Simulation summary

- sublimation Sn3(Me)6S3(s) → Sn3(Me)6S3(g), P21/c molecular crystal with 8 formula units in the primitive unit cell: rev-vdW-DF2 (remark: this method missed its lab check on differences between like compounds; this functional's sublimation energies depend on the pseudopotentials) static sublimation energy without vibrational contributions 117.8 kJ mol⁻¹, Δ_subH at 298 K (approximated by static Δ_subE − 2RT) 112.8 kJ mol⁻¹, negative of the intermolecular lattice energy 128.3 kJ mol⁻¹, monomer relaxation energy E(optimized) − E(crystal geometry) -10.5 kJ mol⁻¹
- monoclinic zirconia, point defect Cd_Zr: DD-RSH-CAM (remark: this charge state isn't settled) Cd–O nearest-neighbour bond length for charge -2 2.18 Å, displacement of Cd from the lattice site in charge state -2 0.07 Å
- isolated Cl⁰–La⁰ atom pair, lowest state found, referenced to the free atoms: scalar-relativistic ωB97M-V (remark: not checked against measurements) E_int at R = 0.6 Å 944.4 eV, E_int at R = 0.7 Å 568.8 eV, E_int at R = 0.8 Å 368.5 eV, E_int at R = 0.9 Å 246.9 eV, E_int at R = 1 Å 168.7 eV, E_int at R = 1.1 Å 114.9 eV
- Al,Ge-codoped m-HfO2 (P21/c), 12.5% Al and 6.25% Ge per cation site, compensating V_O on 3.12% of O sites, fully relaxed, single Hf26Al4Ge2O62 SQS: DFT-HSE06 (remark: not checked against measurements) tr(ε∞)/3 4.06
- the third intermediate in the aqueous cleavage of the Si-N bond of Si(NHSiH3)(NH2)2-NH2 (a cluster model of silicon nitride) by water, 3 further explicit waters, in pure water, associative path; at this point: adduct: ωB97M-V/SMD//B3LYP-D4 Wiberg bond index (WBI) for the Si-N bond to the departing group 0.39, IAO net charge q(Si) of the central atom 1.72 e, leaving-nitrogen IAO charge -0.76 e, WBI(Si–O, new bond) 0.86
- parallel heterobilayer of PtSe2 on GaSe with AbbA BcA stacking, stacking sequence read from the bottom up, capital letters denote anions, lattice-matched by strain: rev-vdW-DF2 (remark: not checked against measurements) energy of the valence band top measured from the vacuum level above -5.662 eV, energy of the conduction band bottom with the top-side vacuum level set to zero -4.567 eV
- hydroxyl-covered monoclinic HfO2(-111) with OH densities of 2.3 nm⁻² (terminal) and 2.3 nm⁻² (bridging), Br atom (in Br2Hf; bonded to Hf) of the adsorbed product of the step O-H* + O-HfBr3* → (O)2HfBr2* + HBr (earlier: HfBr4 binds at O-H and loses Br as HBr), θ = 0.76 nm⁻²: r2SCAN+rVV10 (remark: the product may have lower forms) bonded Br–Hf distance 2.50 Å, height above the topmost non-hydrogen atom of the adsorbate-free surface 2.8 Å
- adlayer of COD on Pt(111), 1.29 nm² cell, cod: 1,5-cyclooctadiene: optB88-vdW//rev-vdW-DF2 (remark: not checked against measurements; a forced packing, past saturation) average adsorption energy per adsorbate at a coverage of 3.9 nm⁻² (negative if bound) -1.28 eV, average adsorption energy per adsorbate at a coverage of 4.7 nm⁻² (negative if bound) 0.31 eV
- decomposition of surface-bound CH3C(C)C(CH)CH3 to surface-bound CH3C(C)C(C)CH3 and hydrogen adatom on Ru(10-11): r2SCAN+rVV10//rev-vdW-DF2 (remark: not checked against measurements) ΔE of reaction with adsorbates at infinite separation -0.61 eV
- aqueous-phase reaction of F⁻ with SiH2(SiH3)-SiH3 (Si cluster model) that breaks the Si-Si bond, 1 further explicit water, etchant at 1 mol/L, associative path: DLPNO-CCSD(T)/CBS//B3LYP-D4 plus ωB97M-V/SMD solvation (remark: this method missed its lab check; with so few waters the separated reactants lie too high, so the etchant seems too reactive) ΔG(isolated reactants → H-transfer TS4) at 25 °C 63.8 kJ mol⁻¹, Gibbs free energy of the product complex relative to the separated reactants at 25 °C -51.8 kJ mol⁻¹
- amorphous Si3N4 surface with 4.3 F/nm² and 4.3 NH/nm², etch step (*N)3SiF + HF(g) + H2O(g) → (*N)2SiF2 + *NH + H2O(g) (HF breaking the Si-N back bond, with H2O as the proton's relay), 1.16 nm² slab cell, reaction at the Si with starting bonds of 1.58 Å to F and 1.73, 1.77 and 1.80 Å to N, of which the 1.77 Å one is cleaved: RPBE//r2SCAN+rVV10 (remark: not checked against measurements; a better way to the gas may need less; its edge-sharing tetrahedra may be unusually reactive; one patch of a glass that a learned potential made; one site of one small amorphous model; the surface is metastable, as it has a lower form) desorption energy E_des of the volatile product 0.13 eV
- gas-phase reaction Rh(acac)(cod) → Rh(cyclo[CH2CH2CHCHCH2CHCHCH])(acac) + H, acac: acetylacetonate, cod: 1,5-cyclooctadiene: RPBE//PBE0-D3(BJ) (remark: not checked against measurements) ΔH_298K of reaction 337.3 kJ mol⁻¹
- reduced-density amorphous InGaZnO4 (ρ = 5.24 g cm⁻³), O atom (bonded to 1 Ga and 2 Zn; 3.33 Å from the defect) at an O vacancy holding one H (charge +1; as H on metal; the missing O was bonded to 2 Ga and 2 Zn; nearest metals Ga at 1.8 Å, Ga at 1.9 Å, Zn at 2.6 Å, Zn at 3.3 Å and Zn at 3.6 Å): HSE06 on r2SCAN geometries (remark: such values missed their lab check; a learned potential made the glass) NQCC C_Q for ¹⁷O -3.50 MHz
- splitting of Ge(OH)F2-OGe(OH)3 (GeO2 model cluster) at the Ge–O bond by H2O2 (its O–O bond remaining unbroken) under aqueous conditions, microsolvated by 3 extra waters, 1 mol/L etchant, associative route: ωB97M-V/C-PCM//B3LYP-D4 (remark: this method missed its lab check) relative free energy ΔG of the adduct INT3 at 25 °C with the separated reactants as reference 16.8 kJ mol⁻¹, ΔG(isolated reactants → H-transfer TS4) at 25 °C 17.3 kJ mol⁻¹, Gibbs free energy of the fourth intermediate (adduct) relative to the separated reactants at 25 °C 17.2 kJ mol⁻¹, ΔG of TS5 (Ge–O cleavage) vs. separated reactants at 25 °C 26.1 kJ mol⁻¹, Gibbs free energy of the product complex relative to the separated reactants at 25 °C 20.6 kJ mol⁻¹
- a-InGaZnO (In:Ga:Zn = 10:1:1), O atom (bonded to 4 In at 2.15 to 2.26 Å), undefected host, quenched structure no. 1: DFT-r2SCAN (remark: such values missed their lab check; a learned potential made the glass) NQCC C_Q for ¹⁷O 1.81 MHz, η (EFG) 0.58
- bare Cu(111), inhibitor layer of imidazole (bound by imidazole → C3H3N2* + ½ H2), 1.48 nm² cell: r2SCAN+rVV10 (remark: this method missed its lab check on layers' densities and losses) reaction energy per additional molecule on increasing the coverage from 4 to 4.7 nm⁻² -0.55 eV, reaction energy per additional molecule on increasing the coverage from 4.7 to 5.4 nm⁻² -0.65 eV, reaction energy per additional molecule on increasing the coverage from 5.4 to 6.1 nm⁻² -0.37 eV, reaction energy per additional molecule on increasing the coverage from 6.1 to 6.7 nm⁻² 1.39 eV